Simulation summary

At the r2SCAN meta-GGA level, the Ga$_3$Sr$_2$(100) surface (Fdd2, No. 43) (slab thickness = 7.8 Å) shows a mean nearest-neighbour (NN) spacing of 2.799 angstrom, a slab thickness between the outermost nuclei of 6.847 angstrom and a shortest interatomic contact of 2.453 angstrom.